Simulation summary

When the reaction Ta((CH3)3CN)(N(CH3)2)(NH3)* → Ta((CH3)3CN)(N(CH3)2)(NH2)* + H* on N-terminated ε-TaN(10-11) is calculated with rev-vdW-DF2, the N–H distance in the transition state, breaking bond is 1.44 Å, the rigid-slab imaginary frequency at the first-order saddle point, given as a positive number is 1108 cm^-1, the net adsorbate charge at the transition state from Bader analysis is 0.05 e and the ZPVE correction to the forward barrier height is -0.17 eV.
When NH3* + O* -> NH2* + OH* on Mo/Si-terminated tetragonal MoSi2 (110) is calculated with rev-vdW-DF2, the N–H distance in the transition state, breaking bond is 1.31 Å, the H–O distance in the transition state, forming bond is 1.19 Å, the rigid-slab imaginary frequency at the first-order saddle point, given as a positive number is 804 cm^-1, the net adsorbate charge at the transition state from Bader analysis is -1.50 e and the ZPVE correction to the forward barrier height is -0.11 eV.
When N2H4* → NH2NH* + H* on Mo(321) precovered with 1.2 C6H6/nm² (A = 1.67 nm²) is calculated with rev-vdW-DF2, the N–H distance in the transition state, breaking bond is 1.41 Å, the rigid-slab imaginary frequency at the first-order saddle point, given as a positive number is 1254 cm^-1, the net adsorbate charge at the transition state from Bader analysis is -0.35 e and the ZPVE correction to the forward barrier height is -0.21 eV.